ordered Hf0.5Zr0.5O2 (space group No. 7), strontium atom occupying a hafnium lattice site (Sr_Hf), polar orthorhombic phase, Hf and Zr in alternate (001) planes, charge -1, spin 1/2, about C1 symmetry, nucleus: Sr with 8 O at 2.32 to 3.06 Å, part of the defect, 2.34 Å from the atom with the most spin by HSE06 (remark: this charge is never the stable one; the isotropic part lacks core polarization) → isotropic ⁸⁷Sr hyperfine coupling constant -18.9 MHz, ⁸⁷Sr anisotropic hyperfine coupling b (A∥ = a + 2b) -6.83 MHz
tetragonal strontium titanium oxide, sodium–sodium complex (Na_Sr–Na_Sr), charge -1, spin 1/2, about C1 symmetry, nucleus: Sr with 12 O at 2.63 to 2.92 Å, 2.92 Å from the atom with the most spin by DD-PBE0 on HSE06 geometries (remark: this charge is never the stable one; some of the distortion may be the host's own; the isotropic part lacks core polarization) → isotropic ⁸⁷Sr hyperfine coupling constant 3.39 MHz, ⁸⁷Sr anisotropic hyperfine coupling b (A∥ = a + 2b) -0.13 MHz
ferroelectric orthorhombic hafnium dioxide, strontium–yttrium complex (Sr_Hf–Y_Hf), charge 0, spin 1/2, about C1 symmetry, nucleus: Sr with 8 O at 2.33 to 2.86 Å, part of the defect, 2.47 Å from the atom with the most spin by DD-PBE0 on HSE06 geometries (remark: a lower, rearranged state exists; the electron may be partly the host's own; the isotropic part lacks core polarization) → isotropic ⁸⁷Sr hyperfine coupling constant 0.77 MHz, ⁸⁷Sr anisotropic hyperfine coupling b (A∥ = a + 2b) -0.61 MHz